Computed values

The neutral point defect Bᵢ in Sc₂HfIr₂ (P-3m1, No. 164) (45 atoms per supercell, pure elements as reference) was studied in LDA (remark: doubtful: it includes the strain energy of another functional's geometry), where its formation energy equals 1.03 eV.
The (0001) surface of Ti2Mo5 (R-3m) (6.4 Å film) was studied in rMS-RPBEl (remark: doubtful: it includes the strain energy of another functional's geometry), where its surface energy equals 3.49 J/m².
Within LDA, the point defect Pb(Sn) in Pd₅SnSe (P4/mmm, No. 123) (1 out of 4) is found to have a density of states within about 0.4 eV of the Fermi level of 0.589 states/eV per atom.
SrAu₂AgAl₂ (P-3m1, No. 164) was studied in PET-OMat-S (machine-learned potential), where its volume equals 21.6 Å³ per atom.
The point defect Ag(Au) (next to 6 Au and 4 Pt) in CaPt₄Au₈ (C2/m, No. 12) (1 out of 16) was studied in HSE06, where its substitution energy equals 0.05 eV.
an UPtSn(10-10) slab (P-62m, No. 189) (12.6 Å slab) was studied in PBEsol, where its magnetic moment equals 0.89 μB per atom.
Within LDA, a neutral O interstitial in Sc8C3Se3O (R-3m) (30-atom cell, from the pure elements) (remark: doubtful: it includes the strain energy of another functional's geometry) is found to have a formation energy of -5.97 eV.
Within r²SCAN+D3(BJ), TaTiVSnS₈ (P2/m, No. 10) is found to have a mean distance from V to its 6 nearest neighbours of 2.442 Å and a mean distance from Ti to its 6 nearest neighbours of 2.436 Å.
Within LDA, the point defect Bi(S) (site 2 of 3) in NaScP₂S₆ (Fdd2, No. 43) (1 out of 24) (remark: doubtful: it includes the strain energy of another functional's geometry) is found to have a substitution energy of 2.74 eV.
Within r²SCAN+rVV10, Co7Pd3 (P-6m2) is found to have a density of states within about 0.4 eV of the Fermi level of 0.855 states/eV per atom, a spin polarisation near the Fermi level of -67.81 % and a largest spin moment on one atom of 2.076 μB.
Within HISS, a (100)-oriented film of Sc₄Ga₂O (ca. 8 Å thick, in the ordered crystal's own setting, outermost Sc sites occupied by Al) is found to have a work function of 3.73 eV.
Cu₃PS₄ (Pmn2₁, No. 31) was studied in HSE06, where its theoretical widest gap near the Fermi level equals 2.471 eV and its theoretical gap between filled and empty levels equals 2.471 eV.